Simulation summary

- Cr3Ru in P4/mmm, (110) surface, 6.0 Å film: r2SCAN+rVV10 (remark: doubtful: the run may have ended in a false, metastable or unconverged electronic or spin state) density of states within about 0.2 eV of the Fermi level 1.047 states/eV per atom, spin polarisation near the Fermi level 64.63 %, largest spin moment on one atom 3.696 μB
- Fe2RhPd in P4/mmm, neutral Rh-on-Fe antisite, 32-atom cell: r2SCAN+rVV10 density of states within about 0.4 eV of the Fermi level 0.635 states/eV per atom, spin polarisation near the Fermi level 0.67 %, net spin moment of the cell 3.2 μB, largest spin moment on one atom 3.449 μB
- SrRu<sub>2</sub>SiP in No. 107, neutral interstitial O (O<sub>i</sub>), supercell of 25 atoms: hybrid DFT (HSE06) density of states within about 0.4 eV of the Fermi level 0.267 states/eV per atom
- ScAuZn in No. 189: DFT (PBEsol) density of states within about 0.4 eV of the Fermi level 0.639 states/eV per atom
- Ba2SbAs in Cm: rMS-RPBEl (remark: doubtful: the gap is so narrow that the bands may be crossed or inverted) calculated band gap 0.0 eV
- ordered W<sub>0.5</sub>Mo<sub>1.5</sub>C in No. 3, neutral C vacancy (V<sub>C</sub>) (site 4 of 4), supercell of 24 atoms: DFT (PBEsol) density of states within about 0.4 eV of the Fermi level 0.557 states/eV per atom
- BaFeSi<sub>3</sub> in No. 107: DFT (PBEsol) lattice constant a 4.242 Å, lattice constant c 9.919 Å, density 5.163 g/cm³, mean distance to the nearest neighbour 2.493 Å, shortest distance between two atoms 2.333 Å
- WB in C2/c: HSE12s density of states within about 0.4 eV of the Fermi level 0.304 states/eV per atom
- PtGaSi in No. 129, neutral Pt-on-Si antisite (Pt<sub>Si</sub>), 24-atom cell, chemical potentials of the pure elements: DFT (PBEsol) defect formation energy 1.2 eV
- ordered AgTe<sub>0.5</sub>S<sub>0.5</sub> in No. 1, Zn incorporated on the Ag sublattice (Zn<sub>Ag</sub>) (site 3 of 4), 1 of 16 replaced: hybrid DFT (HSE06) (remark: doubtful: it relaxed to a cell whose proportions differ from the given one's by over 8%) calculated widest gap near the Fermi level 0.356 eV, calculated gap between filled and empty levels 0.000 eV
- TaNbSnO6 in C2: PBEsol0+SOC energy of mixing from Ta2SnO6 and Nb2SnO6 in the C2/c structure 0.363 meV/atom
- Co<sub>6</sub>LiZnGa<sub>4</sub> in No. 139: DFT (LDA) energy of formation -0.2 eV per atom
- ordered LiBa<sub>0.5</sub>Sr<sub>0.25</sub>Ca<sub>0.25</sub>Bi in No. 12: r2SCAN+D3(BJ) hole mass (harmonic mean over directions) 0.148 m_e
- L12 TiCo<sub>3</sub>, Pt incorporated on the Co sublattice (Pt<sub>Co</sub>), 1 of 24 replaced: DFT (r2SCAN) (remark: doubtful) substitution energy -1.1 eV
- Co<sub>2</sub>Pt<sub>3</sub>(110) surface in No. 139, 7.6 Å thick film: HSE12s calculated band gap 0.0 eV
- ScCu<sub>6</sub>Si<sub>2</sub> in No. 123, Lu incorporated on the Sc sublattice (Lu<sub>Sc</sub>), 1 of 4 replaced: SOGGA density of states within about 0.4 eV of the Fermi level 0.338 states/eV per atom